DFT results

* amorphous In-Ga-Zn-O (In:Ga:Zn = 1:2:1), O atom (bonded to 2 In and 2 Zn; 3.68 Å from the defect) at interstitial H (charge -1; as a hydroxyl; nearest metals Ga at 2.3 Å, Ga at 2.4 Å, In at 2.5 Å, Ga at 2.6 Å and In at 2.9 Å): r2SCAN meta-GGA (remark: such values missed their lab check; a learned potential made the glass; metals trap two of the electrons, and in HSE06 such forms are almost never as stable as charge +1; includes a lasting rearrangement of the glass) quadrupole coupling C_Q of ¹⁷O 1.53 MHz, field-gradient asymmetry η 0.49